First-principles data

r²SCAN+D3(BJ) gives WMoS3Se (No. 8) an a-axis length of 12.68 Å, a lattice constant b of 3.205 Å, a lattice parameter c of 5.544 Å, a density of 6.776 g cm⁻³, a mean distance to the closest neighbouring atom of 2.418 Å and a W–neighbour distance averaged over the 6 closest atoms of 2.441 Å.